Simulation summary

According to DFT-r2SCAN, an O atom (bonded to 2 In and 2 Zn; 2.82 Å from the defect) at an O vacancy (charge +2; the missing O was bonded to 2 In and 1 Zn; nearest metals Zn at 2.0 Å, In at 2.0 Å, In at 2.6 Å, Ga at 3.1 Å and Ga at 3.2 Å) in amorphous InGaZnO4 (cooled at 270 K/ps) (remark: such values missed their lab check; a learned potential made the glass) has a quadrupole coupling C_Q of ¹⁷O of 3.44 MHz and a field-gradient asymmetry η of 0.58.